First-principles data

YScAgCu in P4mm by PET-OMat-S (machine-learned potential) -> bulk modulus B 73 GPa